[r2SCAN+U] NiGa2VO6 in C2/c: mean Bader charge (Ni) = 1.35 e, mean Bader charge (Ga) = 1.95 e, mean Bader charge (V) = 2.26 e, mean Bader charge (O) = -1.25 e
[r2SCAN+U+rVV10] CsCr2Cl6 in P-31m: mean Bader basin volume (Cs) = 38.6 Å³, mean Bader basin volume (Cr) = 10.1 Å³, mean Bader basin volume (Cl) = 30.1 Å³
[r²SCAN] Ir6Zn5Ga in Immm: unscreened plasma energy of free electrons = 7.18 eV, least unscreened plasma energy over polarisations = 6.96 eV, lowest plasmon = 20.13 eV, plasmonic quality −ε1/ε2 at 633 nm = 0.06, sunlight absorbed by an opaque piece = 34 %, daylight through a 10 nm film = 41 %
[r2SCAN+rVV10] Ca3EuI8 in R-3m: formation energy = -1.8 eV per atom